First-principles data

When Ba2LiMgAu4Zn4 (space group C2/m) is calculated with r2SCAN, the average Li-site bond length (12 nearest neighbors) is 2.933 Å.